Computed values

Crystal & Space group & Case & Method & Remark & Result & experiment \\
\hline
ordered Cd$_{0.125}$Zn$_{0.875}$S & #6 & S-site P (PS) (site 6 of 8), 1 in 16 & hybrid DFT (HSE06) & doubtful: the k-mesh, or the interpolation on it, may be too coarse & computed widest DOS gap near the Fermi level E$_{F}$ 1.816 eV; computed energy gap between occupied and unoccupied states 0.000 eV; net spin magnetic moment per cell 1 Bohr magnetons; largest local magnetic moment (spin contribution) 0.274 Bohr magnetons & - \\
Ca3Pd8Au & Cm & neutral Pd vacancy (site 1 of 4), 36-atom cell, from the pure elements & r²SCAN+SOC & doubtful: it includes the strain energy of another functional's geometry & formation enthalpy 1.24 eV & - \\
MnTe & #119 & Te-site Sb (SbTe), 1 in 16 & hybrid DFT (HSE06) & - & computed widest DOS gap near the Fermi level E$_{F}$ 1.634 eV; computed energy gap between occupied and unoccupied states 0.472 eV; largest local magnetic moment (spin contribution) 4.406 Bohr magnetons & undoped MnTe (NiAs type, P63/mmc): band gap 1.3 eV (bulk crystal) \\
NbMo$_{3}$As$_{6}$ & #8 & neutral Mo vacancy (VMo) (next to 6 As, 3 Mo and 2 Nb), 30-atom cell, from the pure elements & hybrid DFT (HSE06) & doubtful: it includes the strain energy of another functional's geometry & formation enthalpy 2.75 eV & - \\
HfNbIn & I4mm & neutral Hf-on-In antisite, 27-atom cell & mTASK & - & DOS near E$_{F}$ (about ±0.4 eV) 0.764 states/eV per atom & - \\
BaSb$_{2}$P & #12 & - & DFT (PBEsol) & - & computed energy gap between occupied and unoccupied states 0.000 eV & - \\
ordered Ta$_{0.625}$Nb$_{0.375}$W & #35 & Ta-site Hf (HfTa) (site 5 of 5), 10% Hf & DFT (r2SCAN) & - & DOS near E$_{F}$ (about ±0.4 eV) 0.774 states/eV per atom & - \\
HfTiAsP & P-6m2 & Si substituting for As (next to 6 Hf), 25% Si & hybrid DFT (HSE06) & - & DOS near E$_{F}$ (about ±0.4 eV) 0.324 states/eV per atom & - \\